* ordered Ta₀.₅Nb₀.₅N [P6̄m2, #187], (112̄0) face, 4.4 Å film: DFT-PBEsol density of states within about 0.2 eV of the Fermi level 0.918 states/eV per atom
* titanium monosilicide, (100)-oriented film, about 7 Å thick, with Hf for the outermost Ti: DFT-PBEsol density of states within about 0.2 eV of the Fermi level 0.572 states/eV per atom
* Ni2GeSi [P21/m], (010) surface, 5.1 Å film: DFT-PBEsol density of states within about 0.2 eV of the Fermi level 0.505 states/eV per atom
* gold [Fm3̄m, #225], (001) face, 4.1 Å film: revPBE density of states within about 0.2 eV of the Fermi level 0.368 states/eV per atom
* Co1 Hf2 Mn1 [P4/mmm, #123], (110) face, 8.8 Å film: DFT (LDA) (remark: doubtful) density of states within about 0.2 eV of the Fermi level 1.249 states/eV per atom
* delta-WN [P-6m2], (11-20) surface, 10.0 Å film: DFT-PBE density of states within about 0.2 eV of the Fermi level 0.454 states/eV per atom
* beta-brass (CuZn) [Pm-3m], (110) surface, 6.3 Å film: r2SCAN+D3(BJ) (remark: doubtful) density of states within about 0.2 eV of the Fermi level 0.294 states/eV per atom
* distrontium nitride [R3̄m, #166], (112̄0) face, 3.8 Å film: DFT-PBE (remark: doubtful: the average over energy may be far from the value at the Fermi level itself, and can even change the other way) density of states within about 0.2 eV of the Fermi level 0.370 states/eV per atom
* C1 Hf1 N2 Ti2 [I4/mmm, #139]: PW91 density of states within about 0.2 eV of the Fermi level 0.372 states/eV per atom
* Zr₂AlC MAX phase, (112̄0) face, 4.9 Å film: DFT-r2SCAN density of states within about 0.2 eV of the Fermi level 0.797 states/eV per atom
* Hf1 N1 Zr1 [Pmn2₁, #31], (100) face, 6.6 Å film: DFT-PBE density of states within about 0.2 eV of the Fermi level 0.908 states/eV per atom
* ordered W₀.₅Mo₀.₅InAs [C2/m, #12], (100) face, 9.3 Å film: DFT-PBEsol density of states within about 0.2 eV of the Fermi level 0.743 states/eV per atom
* Zr2CS MAX phase [P63/mmc], (11-20) surface, 8.5 Å film: DFT (LDA) density of states within about 0.2 eV of the Fermi level 0.472 states/eV per atom
* Al4 Sr1 [I4/mmm, #139]: PBE+D3(BJ) density of states within about 0.2 eV of the Fermi level 0.237 states/eV per atom
* C1 Mo1 N2 Nb2 [P6̄m2, #187], (112̄0) face, 4.4 Å film: DFT-r2SCAN density of states within about 0.2 eV of the Fermi level 0.709 states/eV per atom
* Pd [Fm-3m], (111) surface, 13.7 Å film: PW91 density of states within about 0.2 eV of the Fermi level 2.316 states/eV per atom